Crystal; Symmetry; Functional; Net moment [μB/atom]
ordered Ga0.875Al0.125; No. 6; r2SCAN+rVV10; 0.00
ZnFe4B4; No. 59; DFT-r2SCAN; 0.84
SbAsO3; No. 4; rev-vdW-DF2; 0.00
RbGaO2; Pna21; DFT-r2SCAN; 0.00
SnZrBa2O6; No. 225; DFT-r2SCAN; 0.00
ZnGeAsP; Pmc21; DFT-HSE06; 0.00
Sb16O23; No. 113; DFT-r2SCAN; 0.00
CsLiMoO4; P3c1; r2SCAN+U; 0.00